Calculated properties

A (100)-oriented surface of MgSeO4 (magnesium selenate) in I-4 (film thickness 5.4 Å) was studied in N12-SX, where its calculated E_g (direct) equals 5.878 eV.